We ran r2SCAN on Na2Li2B2O5 in Cmcm, orthorhombic and found that its lattice thermal conductivity along the most conductive direction at 300 K (BTE, r2SCAN) is 3.82 W m-1 K-1.

When ZnBeGe2N4 in Pc (temperature: 300) is calculated with r2SCAN, the lattice thermal conductivity along the most conductive direction at 300 K (BTE, r2SCAN) is 46.16 W m-1 K-1, the mean κ_lat at 300 K with no phonon–isotope scattering (r2SCAN phonon BTE) is 49.22 W m-1 K-1, the proportion of heat-carrying phonon scattering due to four-phonon interactions in an r2SCAN BTE calculation at 300 K is 2.1 %, the κ-weighted median phonon MFP (r2SCAN, BTE, 300 K) is 256.3 nm, the lattice contribution to the thermal conductivity along a at 300 K (Boltzmann transport, r2SCAN functional) is 41.47 W m-1 K-1 and the lattice thermal conductivity along the b axis at 300 K (BTE, r2SCAN) is 45.26 W m-1 K-1.

When the cadmium zinc sulfide CdZn3S4 in I-42m, tetragonal (temperature: 300) is calculated with r2SCAN, the lattice thermal conductivity along the most conductive direction at 300 K (BTE, r2SCAN) is 14.39 W m-1 K-1, the mean κ_lat at 300 K with no phonon–isotope scattering (r2SCAN phonon BTE) is 14.73 W m-1 K-1, the proportion of heat-carrying phonon scattering due to four-phonon interactions in an r2SCAN BTE calculation at 300 K is 16.8 %, the κ-weighted median phonon MFP (r2SCAN, BTE, 300 K) is 223.8 nm, the lattice contribution to the thermal conductivity along a at 300 K (Boltzmann transport, r2SCAN functional) is 14.39 W m-1 K-1 and the lattice thermal conductivity along the b axis at 300 K (BTE, r2SCAN) is 14.39 W m-1 K-1.

We ran r2SCAN on Mg14CdZnO16 in P4/mmm and found that its lattice thermal conductivity along the most conductive direction at 300 K (BTE, r2SCAN) is 15.98 W m-1 K-1.

When the strontium calcium oxide Sr4CaO5 in I4/m, tetragonal is calculated with r2SCAN, the lattice thermal conductivity along the most conductive direction at 300 K (BTE, r2SCAN) is 6.69 W m-1 K-1.

When bridgmanite (magnesium metasilicate) in Pnma, orthorhombic is calculated with r2SCAN, the lattice thermal conductivity along the most conductive direction at 300 K (BTE, r2SCAN) is 16.09 W m-1 K-1.

We ran r2SCAN on KHo2CuSe4 in Cmcm and found that its lattice thermal conductivity along the most conductive direction at 300 K (BTE, r2SCAN) is 2.87 W m-1 K-1.

When GaSiTe3 in P-31m, trigonal is calculated with r²SCAN+rVV10, the lattice thermal conductivity along the most conductive direction at 300 K (BTE, r2SCAN) is 1.51 W m-1 K-1.

We ran r2SCAN on the strontium tantalum oxide Sr4Ta2O9 in P-3c1, trigonal and found that its lattice thermal conductivity along the most conductive direction at 300 K (BTE, r2SCAN) is 2.08 W m-1 K-1.

We ran r2SCAN on chalcopyrite magnesium germanium diarsenide and found that its lattice thermal conductivity along the most conductive direction at 300 K (BTE, r2SCAN) is 17.08 W m-1 K-1 and its r2SCAN isotope effect P = (κ_pure − κ_nat)/κ_nat on the lattice thermal conductivity at 300 K is 2.3 %.

When the lead indium sulfide PbIn2S4 in Pnma, orthorhombic is calculated with r²SCAN+rVV10, the lattice thermal conductivity along the most conductive direction at 300 K (BTE, r2SCAN) is 1.04 W m-1 K-1.

We ran r2SCAN on ZnBe3Se4 in P-43m and found that its lattice thermal conductivity along the most conductive direction at 300 K (BTE, r2SCAN) is 28.06 W m-1 K-1.

We ran r²SCAN+rVV10 on US2O9 in P-1, triclinic and found that its lattice thermal conductivity along the most conductive direction at 300 K (BTE, r2SCAN) is 1.69 W m-1 K-1.

When the strontium zirconium oxide Sr2ZrO4 in P42/ncm, tetragonal is calculated with r2SCAN, the lattice thermal conductivity along the most conductive direction at 300 K (BTE, r2SCAN) is 2.37 W m-1 K-1.

When PrNbO4 in C2/c is calculated with r2SCAN, the lattice thermal conductivity along the most conductive direction at 300 K (BTE, r2SCAN) is 4.25 W m-1 K-1.

When the strontium magnesium oxide SrMg5O6 in C2/m, monoclinic is calculated with r2SCAN, the lattice thermal conductivity along the most conductive direction at 300 K (BTE, r2SCAN) is 4.43 W m-1 K-1.

We ran r²SCAN+rVV10 on PbSiTe2 in Pm, monoclinic and found that its lattice thermal conductivity along the most conductive direction at 300 K (BTE, r2SCAN) is 2.19 W m-1 K-1.

We ran r2SCAN on chalcopyrite magnesium silicon diphosphide in I-42d, tetragonal and found that its lattice thermal conductivity along the most conductive direction at 300 K (BTE, r2SCAN) is 26.63 W m-1 K-1.

We ran r2SCAN on Ga2GeO5 in Pnnm, orthorhombic and found that its lattice thermal conductivity along the most conductive direction at 300 K (BTE, r2SCAN) is 3.47 W m-1 K-1.

We ran r²SCAN+rVV10 on chalcopyrite CGSe (temperature: 300) and found that its lattice thermal conductivity along the most conductive direction at 300 K (BTE, r2SCAN) is 9.67 W m-1 K-1, its mean κ_lat at 300 K with no phonon–isotope scattering (r2SCAN phonon BTE) is 9.36 W m-1 K-1, its proportion of heat-carrying phonon scattering due to four-phonon interactions in an r2SCAN BTE calculation at 300 K is 15.8 %, its κ-weighted median phonon MFP (r2SCAN, BTE, 300 K) is 327.1 nm, its lattice contribution to the thermal conductivity along a at 300 K (Boltzmann transport, r2SCAN functional) is 9.08 W m-1 K-1 and its lattice thermal conductivity along the b axis at 300 K (BTE, r2SCAN) is 9.08 W m-1 K-1.

When the rubidium lead platinum oxide Rb2Pb2Pt2O7 in P-1, triclinic is calculated with r2SCAN, the lattice thermal conductivity along the most conductive direction at 300 K (BTE, r2SCAN) is 4.20 W m-1 K-1.

We ran r2SCAN on Zn4Te3S in R3m, rhombohedral and found that its lattice thermal conductivity along the most conductive direction at 300 K (BTE, r2SCAN) is 6.51 W m-1 K-1.

We ran r2SCAN on TmGaO3 in P63cm and found that its lattice thermal conductivity along the most conductive direction at 300 K (BTE, r2SCAN) is 17.91 W m-1 K-1.

When the lithium cadmium indium telluride LiCd2InTe4 in I-42m, tetragonal is calculated with r²SCAN+rVV10, the lattice thermal conductivity along the most conductive direction at 300 K (BTE, r2SCAN) is 3.66 W m-1 K-1.

We ran r2SCAN on Ba2YInTe5 in Cmc21 and found that its lattice thermal conductivity along the most conductive direction at 300 K (BTE, r2SCAN) is 1.86 W m-1 K-1.

When the magnesium cadmium zinc sulfide MgCdZn2S4 in I-42m, tetragonal is calculated with r²SCAN+rVV10, the lattice thermal conductivity along the most conductive direction at 300 K (BTE, r2SCAN) is 11.28 W m-1 K-1.

We ran r²SCAN+rVV10 on Li2ZnGeTe4 in I-4, tetragonal and found that its lattice thermal conductivity along the most conductive direction at 300 K (BTE, r2SCAN) is 4.36 W m-1 K-1.

We ran r2SCAN on the magnesium zinc selenide MgZn2Se3 in Cc, monoclinic and found that its lattice thermal conductivity along the most conductive direction at 300 K (BTE, r2SCAN) is 12.22 W m-1 K-1.

When chalcopyrite cadmium tin diphosphide is calculated with r²SCAN+rVV10, the lattice thermal conductivity along the most conductive direction at 300 K (BTE, r2SCAN) is 16.78 W m-1 K-1.

We ran r2SCAN on BaZnO2 (barium zinc oxide) in P3121, trigonal and found that its lattice thermal conductivity along the most conductive direction at 300 K (BTE, r2SCAN) is 3.17 W m-1 K-1.

When Sr2Ca2Sb2O in I4/mmm, tetragonal is calculated with r²SCAN+rVV10, the lattice thermal conductivity along the most conductive direction at 300 K (BTE, r2SCAN) is 5.77 W m-1 K-1.

When the cadmium zinc sulfide Cd3ZnS4 in Pmn21, orthorhombic is calculated with r²SCAN+rVV10, the lattice thermal conductivity along the most conductive direction at 300 K (BTE, r2SCAN) is 7.74 W m-1 K-1.